DFT results

ωB97M-V//ωB97X-D3(BJ) predicts that gaseous ZrCl3 (name: zirconium trichloride) has a Zr 4d share of the orbital emptied by vertical ionization of 71 %, a Zr 5s share of the orbital emptied by vertical ionization of 23 %, a share of the orbital emptied by vertical ionization that lies outside the free atoms' occupied shells of 5 % and a root-mean-square radius of the orbital emptied by vertical ionization of 1.5 Å.
ωB97M-V//ωB97X-D3(BJ) gives gaseous Zr(OH)3 (name: trihydroxozirconium) a Zr 4d share of the orbital emptied by vertical ionization of 62 %, a Zr 5s share of the orbital emptied by vertical ionization of 34 % and a root-mean-square radius of the orbital emptied by vertical ionization of 1.6 Å.
ωB97M-V//ωB97X-D3(BJ) gives gaseous ZrCl2(OtBu) (name: (tert-butoxo)dichlorozirconium) a Zr 4d share of the orbital emptied by vertical ionization of 68 %, a Zr 5s share of the orbital emptied by vertical ionization of 26 %, a share of the orbital emptied by vertical ionization that lies outside the free atoms' occupied shells of 4 % and a root-mean-square radius of the orbital emptied by vertical ionization of 1.6 Å.
ωB97M-V//ωB97X-D3(BJ) gives gaseous ZrCl(OMe)2 (name: chlorodimethoxozirconium) a Zr 4d share of the orbital emptied by vertical ionization of 65 %, a Zr 5s share of the orbital emptied by vertical ionization of 31 %, a share of the orbital emptied by vertical ionization that lies outside the free atoms' occupied shells of 4 % and a root-mean-square radius of the orbital emptied by vertical ionization of 1.6 Å.